ordered Cd<sub>0.5</sub>Hg<sub>0.5</sub>S (#160), at 4.5 GPa; HISS; computed minimum direct band gap 1.572 eV
zinc-blende InP (F-43m); HSE06; computed minimum direct band gap 1.394 eV [expt.: band gap = 1.29 eV (zinc-blende)]
ZnBeTe<sub>2</sub> (#31), -2.4% uniaxial strain along [001]; HSE06; computed minimum direct band gap 2.534 eV
In<sub>2</sub>S<sub>3</sub> (#44); HSE12; computed minimum direct band gap 2.277 eV [expt.: In2S3 (β, I41/amd): smallest direct gap = 2.03 eV (300 K, optical)]
double perovskite La<sub>2</sub>MgGeO<sub>6</sub>; LDA; computed minimum direct band gap 4.578 eV
CdCaSi (#216); HSE12s; computed minimum direct band gap 1.348 eV
ScLuAs<sub>2</sub>O<sub>8</sub> (#119); M06-SX; computed minimum direct band gap 6.632 eV
zinc-blende BeSe (#216), +1.2% biaxial strain in the (111) plane; HSE06; computed minimum direct band gap 5.243 eV; elastic strain energy 2.814 meV per atom; mean in-plane stress σ<sub>∥</sub> (positive = tensile) 2.241 GPa [expt.: unstrained BeSe (zincblende, F-43m): smallest direct gap = 5.5 eV (direct gap at zone centre)]
PbCs<sub>2</sub>Br<sub>2</sub>At<sub>2</sub> (#139), at 1.5 GPa; r2SCAN+SOC; computed minimum direct band gap 1.260 eV
CN<sub>6</sub>O (#62), at 2 GPa; B3LYP; computed minimum direct band gap 5.110 eV
InBiSb<sub>2</sub>Se<sub>6</sub> (#160); r2SCAN+D3(BJ); computed minimum direct band gap 0.496 eV
Sn<sub>3</sub>S<sub>5</sub>Se (#157), +1.5% biaxial strain in the (0001) plane, other dimensions held; HSE06+D3(BJ); computed minimum direct band gap 2.239 eV; elastic strain energy 5.362 meV per atom; mean in-plane stress σ<sub>∥</sub> (positive = tensile) 2.493 GPa
Zn<sub>2</sub>Pb<sub>3</sub>Te<sub>5</sub> (#160); optB88-vdW+U; computed minimum direct band gap 0.946 eV
ZnBa<sub>2</sub>TeO<sub>6</sub> (#225); LDA; computed minimum direct band gap 1.049 eV
Cd<sub>3</sub>Mg<sub>2</sub>S<sub>4</sub>Se (#160), +0.75% biaxial strain in the (10-10) plane; TASK; computed minimum direct band gap 2.672 eV
HgAg<sub>2</sub>GeS<sub>4</sub> (#121), -2% biaxial strain in the (001) plane; HSE06; computed minimum direct band gap 1.364 eV; elastic strain energy 3.635 meV per atom; mean in-plane stress σ<sub>∥</sub> (positive = tensile) -1.268 GPa